HSE06 predicts that the N-Li pair (N_O–Liᵢ) in α-quartz SiO₂ [P3₂21] (net spin 1 μB at charge -1 and 0 μB at charge -2, in a metastable form at charge -2) (remark: one charge is never the lowest (negative U); the pair isn't bound at some charges; such barriers missed their lab check, and real ones can be far lower) has a height of the crossing point above the initial-state minimum in the configuration coordinate diagram, electron capture at q = -1 of 0.39 eV. r2SCAN gives C_O with added H near the a-Al₂O₃/a-InGaZnO₄ interface (3.5 Å into the amorphous InGaZnO4 from interface 2) (remark: one site in one model; the passivant doesn't stay bonded at the defect; this method missed its lab check) an O–H bond length in charge state +7 of 0.985 Å, a harmonic O-H stretch frequency at charge +7 of 3317 cm-1, an O-H stretching-mode wavenumber including anharmonicity, charge state +7 of 3019 cm-1, a harmonic ω(O-D) at charge state +7 of 2415 cm-1 and an O-D stretch frequency including anharmonicity, defect charge +7 of 2258 cm-1. r2SCAN+rVV10 gives an N dangling bond (backed by three Si) near the interface of Si3N4 on Si(111) (5.2 Å into the amorphous Si3N4 from interface 1, total charge 0, reaction: N-H + H′2 → N-H′ + HH′) (remark: one path at one site in one model; not checked against measurements) an activation energy of the forward reaction of 1.51 eV, a reverse barrier of 1.51 eV and a reaction energy ΔE_r (E_FS − E_IS) of 0.00 eV. r2SCAN+rVV10 predicts that the reaction S(g) → S(surface) on initially unpassivated, dimerized germanium (100) in the buckled p(2×2) structure, after adsorbing 6.3 sulfur atoms per nm² (1.28 nm² cell) (remark: this method missed its lab check on metals; a rebuilt layer, which a real surface needn't reach) has a mean energy of reaction for building up this coverage from zero of -4.28 eV. HSE06 on r2SCAN geometries predicts that an O atom (bonded to 4 In; 2.50 Å from the defect) at an O vacancy (charge +2; the missing O was bonded to 4 In; nearest metals In at 2.1 Å, In at 2.2 Å, In at 2.5 Å, In at 2.7 Å and In at 3.0 Å) in a-InGaZnO (In:Ga:Zn = 10:1:1) (remark: such values missed their lab check; a learned potential made the glass; includes a lasting rearrangement of the glass) has a C_Q (e²qQ/h) of ¹⁷O of -1.12 MHz. optB88-vdW//rev-vdW-DF2 gives the reaction C2H4* → 2 CH2* on Si-terminated PtSi(011) (axes b < a < c) precovered with 15.8 Si per nm² (1.58 nm² cell) (remark: the same calculation in rev-vdW-DF2 missed its lab check on clean surfaces' barriers; the surface itself rearranges; the layer rearranges into a higher form than its reference, and a lower one may exist; the barrier may be too high, as the path starts above the reactants' lowest state; the search may have missed a lower arrangement of the layer) a forward barrier E_a,fwd, referenced to the adsorbed reactant of 2.48 eV. r2SCAN on r2SCAN+rVV10 geometries predicts that an F atom (bonded to Mo, and to Ga of the surface; one of 3 alike) of intact adsorbed MoF6 on clean β-Ga₂O₃(010) slab (coverage 0.73 per nm²) (remark: the surface is metastable, as it has a lower form; partly dissociated, with a bond stretched by over 18%; at best metastable, as a reacted form is lower; a bond of the surface opens) has a ground-state Bader charge of F of -0.70 e, a final-state Bader charge of F, including the core-hole charge of -0.01 e, a core-hole-induced increase in the adsorbate's Bader electron count (overestimates CT) of 0.23 and a range of initial-state F 1s core-level shifts among like atoms (max − min) of 0.10 eV. r2SCAN predicts that Sn on Zr's site in monoclinic ZrO2 [P21/c] (net spin 1 μB at charge -1 and 0 μB at charge -2) (remark: one charge is never the lowest (negative U); such values missed their lab check) has an E_rel (q = -1, from the q = -2 geometry) of 1.05 eV, a S (q = -1, from the q = -2 geometry) of 24, a ħΩ (charge -1, -1/-2 configuration coordinate) of 38 meV, an E_rel (q = -2, from the q = -1 geometry) of 0.86 eV, a S (q = -2, from the q = -1 geometry) of 18 and a ħΩ (charge -2, -1/-2 configuration coordinate) of 38 meV. r2SCAN on r2SCAN+rVV10 geometries gives a surface As atom (bonded to 3 In, and to W of the adsorbate; 0.4 Å below the adsorbate-free surface's top heavy atom) beside the adsorbed product of the step WF6 → WF5* + F* on bare (110) face of InAs (coverage 0.64 per nm²) (remark: the product may have lower forms; less sure, as electrons probably drifted into a level that the hole pulls down) a final-state Bader charge of As, including the core-hole charge of -0.80 e. LC-ωPBE-D3(BJ)/SMD//B3LYP-D4 predicts that the aqueous cleavage of the Hf-O bond of Hf(OH)3-OZr(OH)3 (a cluster model of doped or mixed HfO2) by H3PO4 (3 further explicit waters, etchant at 1 mol/L, a path on which the metal first binds the new group) (remark: this method missed its lab check; in ωB97M-V/SMD it lies below a neighboring minimum, so is no barrier from that side; a structure keeps a stray imaginary mode; includes the metal's uptake of water; the metal may hold too few waters; forms with a further bridge, which can be much lower, were left out) has a relative free energy of the second transition structure (H transfer) at 25 °C, with the sum of the isolated reactants set to zero of -115.4 kJ/mol. r2SCAN on r2SCAN+rVV10 geometries predicts that the reaction Si-O + H2 → Si-H + H-O of one molecule with one Si-O bond in amorphous Si₃₀B₈O₇₂ (borosilicate glass, 4 B : 15 Si) (mean over 3 typical bonds) (remark: the same calculation in r2SCAN+rVV10 missed its lab check on reaction energies; the glass is a bond-switching model) has a net reaction energy E_rxn (reference: molecule in vacuum and empty glass matrix, negative values favorable) of 1.48 eV. r2SCAN+rVV10 predicts that SiMe4 adsorbed on bare TiN(111), ending in Ti (coverage 1.08 per nm², intact) (remark: this method missed its lab check; the slab's magnetism is unchecked; the slab's magnetism is probably much exaggerated; at best metastable, as a reacted form is lower in r2SCAN+rVV10) has a binding energy to the surface (negative if bound) of -0.72 eV. HSE06 predicts that the Ta-N pair (Ta_Hf–Nᵢ) in m-HfO₂ (charge +1, spin 1/2, about C1 symmetry, nucleus: O with 1 N at 1.34 Å, 1 Ta at 2.03 Å and 2 Hf at 2.53 to 2.73 Å, part of the defect, 1.34 Å from the atom with the most spin) (remark: this charge is never the stable one) has a ¹⁷O principal hyperfine coupling constant (smallest in magnitude) of 26.6 MHz, an intermediate-magnitude principal value of the ¹⁷O hyperfine tensor of 31.9 MHz, a ¹⁷O A-tensor eigenvalue of largest magnitude of -158 MHz and a core correction A_1c to the ¹⁷O Fermi-contact hyperfine coupling of 53.2 MHz. rev-vdW-DF2 predicts that the reaction Al(CH3)2Cl* → Al(CH3)2* + Cl* on Al-terminated Al3Ta(110) precovered with 15.1 F per nm² (1.4 nm² cell) (remark: this method missed its lab check on clean surfaces' barriers; the layer has a lower arrangement that the search missed; the surface itself rearranges; counts from the reactant's rearranged layer; the search may have missed a lower arrangement of the layer; may include a further rebuilding of the surface; it binds differently on the clean surface; the clean surface's value is doubtful) has a change in apparent activation energy relative to the clean surface, both measured from the gas phase of -0.84 eV. r2SCAN+rVV10 gives a single Co adatom on the Al_0.75Ru_0.25 top layer of Al(111) (remark: a lower site may have been missed; the adatom is metastable, as it's lower once it enters or rearranges the surface; functionals disagree on its spin; the added element's arrangement is assumed) a place-exchange energy with a surface atom of -1.888 eV. LAK on r2SCAN geometries gives a Zn atom (bonded to 5 O; 2.81 Å from the defect) at an O vacancy with one H 2.7 Å away (charge -1; as H on metal; the missing O was bonded to 1 In and 3 Zn; the metals nearest to the vacant site are Zn at 1.6 Å, Zn at 1.8 Å, In at 2.0 Å, Zn at 2.2 Å and Zn at 3.1 Å) in amorphous In-Ga-Zn oxide (In:Ga:Zn = 5:1:6) (remark: such values missed their lab check; a learned potential made the glass; it may ionize in a larger cell; metals trap two of the electrons, and in HSE06 such forms are almost never as stable as charge +1) a C_Q(⁶⁷Zn) of 29.0 MHz.